HSE06 gives a nearest-neighbor C_Si–Cr_i pair in diamond cubic silicon [#227] (net spin 5 μB at charge +1 and 4 μB at charge 0, in a metastable form at charge 0) (remark: the pair isn't bound at some charges; a lower electronic state isn't ruled out; such barriers missed their lab check, and real ones can be far lower) a Marcus barrier height for electron trapping at the defect with charge +1 of 0.00 eV.